DFT results

Q: What does PBEsol give for a freestanding sheet of Zr3TaSe8?
A: The density of states within about 0.4 eV of the Fermi level is 0.305 states/eV per atom.

Q: What does r2SCAN+SOC give for Sr2IrGa2 (C2/m)?
A: The density of states within about 0.4 eV of the Fermi level is 0.634 states/eV per atom.

Task: estimate the AM05 result for substitutional Co on the Pd site (CoPd) in PdAl2 (Fm-3m) (1/8 substitution).
Answer: density of states within about 0.4 eV of the Fermi level 0.421 states/eV per atom

Q: What does rev-vdW-DF2 give for a neutral Ir self-interstitial (Ir_i) in BaIrPdIn2 (P4/nmm) (simulation box of 30 atoms)?
A: The density of states within about 0.4 eV of the Fermi level is 0.544 states/eV per atom.